Calculated properties

crystal  system  theory  remark  result
a-Si₃N₄ slab terminated by NH₂ (4.3 nm⁻²) and NH (4.3 nm⁻²)  RuO4 adsorbed on a full inhibitor layer of 1,2,4-triazole (bound by triazole + NH2* → C2H2N3* + NH3; 3.4 per nm²), less one molecule per cell,, A = 1.16 nm² per cell  transition-state theory on rev-vdW-DF2//r2SCAN+rVV10  not checked against measurements; one patch of a glass that a learned potential made; the slab has a lower form; with estimated vibrations  Arrhenius activation energy of molecular desorption (250 °C) 0.41 eV; log10 of the rate constant of molecular desorption in s⁻¹ (150 °C) 10.6; log10 of the rate constant of molecular desorption in s⁻¹ (250 °C) 11.5; log10 of the rate constant of molecular desorption in s⁻¹ (350 °C) 12.1
a-Al₂O₃ with an OH site density of 7.2 sites/nm²  bis(ethylcyclopentadienyl)ruthenium adsorbed on a full inhibitor layer of (dimethylamino)trimethylsilane (bound by SiMe3(NMe2) + H* → SiC3H9* + C2H7N; 2.7 per nm²), less one molecule per cell,, A = 1.11 nm² per cell  transition-state theory on r2SCAN+rVV10  not checked against measurements; one patch of a glass that a learned potential made; the slab has a lower form; with estimated vibrations  Arrhenius activation energy of molecular desorption (250 °C) 0.81 eV; log10 of the prefactor of molecular desorption in s⁻¹ (250 °C) 18.2; log10 of the rate constant of molecular desorption in s⁻¹ (150 °C) 8.6; log10 of the rate constant of molecular desorption in s⁻¹ (250 °C) 10.4; log10 of the rate constant of molecular desorption in s⁻¹ (350 °C) 11.7
W(110) (clean surface)  tetrakis(tert-butoxo)hafnium adsorbed on a full inhibitor layer of trimethoxy(propyl)silane (bound by Si(nPr)(OMe)3 → SiC5H13O2* + CH2O* + ½ H2; 2.0 per nm²), less one molecule per cell,, A = 1.48 nm² per cell  transition-state theory on rev-vdW-DF2//r2SCAN+rVV10  not checked against measurements; the reference layer relaxed to a lower form; with estimated vibrations  Arrhenius activation energy of molecular desorption (250 °C) 0.97 eV; log10 of the rate constant of molecular desorption in s⁻¹ (150 °C) 9.2; log10 of the rate constant of molecular desorption in s⁻¹ (250 °C) 11.5; log10 of the rate constant of molecular desorption in s⁻¹ (350 °C) 13.0
AlN(0001) with 0.75 ML NH₂ + 0.25 ML NH₃ on the surface Al atoms  (2,4-dimethylpentadienyl)(ethylcyclopentadienyl)ruthenium adsorbed, A = 1.00 nm² per cell  transition-state theory on ωB97M-V//r2SCAN+rVV10  not checked against measurements; crowded by its periodic images; the polar slab has an unscreened field  Arrhenius activation energy of molecular desorption (250 °C) 0.82 eV; log10 of the rate constant of molecular desorption in s⁻¹ (150 °C) 8.0; log10 of the rate constant of molecular desorption in s⁻¹ (250 °C) 9.9; log10 of the rate constant of molecular desorption in s⁻¹ (350 °C) 11.1; log10 of the rate constant of molecular desorption in s⁻¹ (450 °C) 12.0
Mo(110) (clean surface)  tetrakis(dimethylamido)titanium adsorbed, A = 1.12 nm² per cell  transition-state theory on rev-vdW-DF2//r2SCAN+rVV10  this method missed its lab check on desorption  Arrhenius activation energy of molecular desorption (250 °C) 3.08 eV; log10 of the rate constant of molecular desorption in s⁻¹ (150 °C) -13.4; log10 of the rate constant of molecular desorption in s⁻¹ (250 °C) -6.4; log10 of the rate constant of molecular desorption in s⁻¹ (350 °C) -1.6; log10 of the rate constant of molecular desorption in s⁻¹ (450 °C) 1.8
Cu(111) (clean surface)  bis(cyclopentadienyl)cobalt adsorbed on a full inhibitor layer of acetic acid (bound by AcOH → C2H3O2* + ½ H2; 6.7 per nm²), less one molecule per cell,, A = 1.48 nm² per cell  transition-state theory on r2SCAN+rVV10  not checked against measurements; with estimated vibrations  Arrhenius activation energy of molecular desorption (250 °C) 0.69 eV; log10 of the prefactor of molecular desorption in s⁻¹ (250 °C) 16.5; log10 of the rate constant of molecular desorption in s⁻¹ (150 °C) 8.2; log10 of the rate constant of molecular desorption in s⁻¹ (250 °C) 9.8; log10 of the rate constant of molecular desorption in s⁻¹ (350 °C) 10.8
model SiOCH: methylated a-SiO₂, 2.8 Si-CH₃ nm⁻², 1.4 OH nm⁻²  RuO4 adsorbed on a full inhibitor layer of butyltrihydroxysilane (bound by Si(nBu)(OH)3 → SiC4H11O3* + H*; 2.8 per nm²), A = 1.45 nm² per cell  transition-state theory on HSE06-D3(BJ)//r2SCAN+rVV10  not checked against measurements; one patch of a glass that a learned potential made; the slab may have a lower form; with estimated vibrations  Arrhenius activation energy of molecular desorption (250 °C) 0.39 eV; log10 of the rate constant of molecular desorption in s⁻¹ (150 °C) 10.8; log10 of the rate constant of molecular desorption in s⁻¹ (250 °C) 11.7; log10 of the rate constant of molecular desorption in s⁻¹ (350 °C) 12.2
clean TiN (100) facet  TiCl4 adsorbed on a full inhibitor layer of bis(dimethylamino)dimethylsilane (bound by SiMe2(NMe2)2 → SiC4H12N* + C2H6N*; 1.1 per nm²), A = 1.78 nm² per cell  transition-state theory on r2SCAN+rVV10  not checked against measurements; with estimated vibrations  Arrhenius activation energy of molecular desorption (250 °C) 2.99 eV; log10 of the prefactor of molecular desorption in s⁻¹ (250 °C) 18.2; log10 of the rate constant of molecular desorption in s⁻¹ (150 °C) -17.5; log10 of the rate constant of molecular desorption in s⁻¹ (250 °C) -10.7; log10 of the rate constant of molecular desorption in s⁻¹ (350 °C) -6.1